Computed values

formula & symmetry & method & density of states within about 0.4 eV of the Fermi energy [states/eV per atom] \\
\hline
LaAgPbSb (lanthanum silver lead antimonide) & No. 129 & PBE & 0.577 \\